With r2SCAN-D4//ωB97X-D3(BJ), we obtain for the dissociative attachment process e + LaBr2(NH2) → Br⁻ + LaBr(NH2) in the gas phase (remark: not checked against measurements) a thermodynamic energy threshold E_thr at 0 K of 1.44 eV.

Calculations on the gas-phase dissociative ionization e⁻ + Ir(Me-amd)2 → Ir(Me-amd) + Me-amd⁺ (rearranged) + 2 e⁻ (Me-amd: N,N'-dimethylacetamidinato) with B2GP-PLYP-D3(BJ)//ωB97X-D3(BJ) (remark: not checked against measurements) yield a thermodynamic energy threshold E_thr at 0 K of 13.24 eV.